First-principles data

We ran RPBE on Ti at the Σ5 (210)[001] symmetric tilt grain boundary in bcc Mo (1.13 solute atoms per nm²) (remark: the same calculation in r2SCAN missed its lab check; the solute's site lies off the boundary plane) and found that its segregation energy at the most favorable segregation site, referenced to the lowest-energy bulk Mo site (negative means segregation is favorable) is 0.05 eV.